WO2Cl2 adsorbed on the I-precovered (5.6 nm⁻²), Si-terminated (112) surface of tetragonal WSi2, cell cross-section 1.24 nm^2 / rev-vdW-DF2 (remark: the surface itself rearranges; the layer rearranges into a lower form than its reference; an adsorbed state may be short-lived; may include a further rebuilding of the surface) / shortest adsorbate-to-substrate W–Si bond distance: 2.54 Å / shortest bond between an W atom of the adsorbate and an W atom of the surface: 3.04 Å / shortest adsorbate-to-substrate Cl–Si bond distance: 2.20 Å / shortest adsorbate-to-substrate O–Si bond distance: 1.76 Å / shortest adsorbate-to-substrate O–W bond distance: 2.10 Å / length of the longest W-Cl bond within the adsorbed species: 2.58 Å